DFT results

When CaGa2VO6 [C2/c] is calculated with r2SCAN+U, the number of electrons in occupied 2p states per O atom is 5.0 and the O 2p-band center vs. VBM (occupied states) is -3.89 eV.
When Y5Au2Te2 [Cmce] is calculated with r2SCAN+rVV10, the number of electrons in occupied 4d states per Y atom is 2.1, the occupied Y 4d band center relative to the Fermi level is -2.22 eV, the number of electrons in occupied 5d states per Au atom is 9.4, the occupied Au 5d band center relative to the Fermi level is -5.09 eV, the number of electrons in occupied 5s states per Te atom is 1.7 and the occupied Te 5s band center relative to the Fermi level is -12.38 eV.